Zn$_{3}$Mg$_{2}$S$_{3}$Te$_{2}$ [R3m], +1% [1$\bar{1}$00] uniaxial strain by HSE => lowest zone-center optical phonon frequency (negative if imaginary) 29.87 1/cm
stannite Cu2ZnSiTe4 [I-42m] by GGA-PBEsol => lowest zone-center optical phonon frequency (negative if imaginary) 53.70 1/cm
stannite SnHgCu$_{2}$S$_{4}$, -2.4% [100] uniaxial strain by MACE-MPA-0 (machine-learned potential) => lowest zone-center optical phonon frequency (negative if imaginary) 44.04 1/cm
vanadium platinum germanide (VPtGe) [P2$_{1}$/m], +4.5% biaxial strain parallel to (100) by r²SCAN => lowest zone-center optical phonon frequency (negative if imaginary) 72.04 1/cm
AuPd$_{2}$Sn intermetallic [P3m1] by GGA-PBEsol => lowest zone-center optical phonon frequency (negative if imaginary) 48.53 1/cm
KBa2SbO [P4/mmm] by MACE-MPA-0+D3(BJ) (machine-learned potential) => lowest zone-center optical phonon frequency (negative if imaginary) 25.90 1/cm
Mn$_{3}$Sn$_{2}$Al intermetallic [Cmmm] by GGA-PBEsol (remark: not the ground state) => lowest zone-center optical phonon frequency (negative if imaginary) 109.8 1/cm
yttrium titanium germanide (YTiGe) [P4/nmm], keeping the YZrGe lattice by r²SCAN => lowest zone-center optical phonon frequency (negative if imaginary) 102.0 1/cm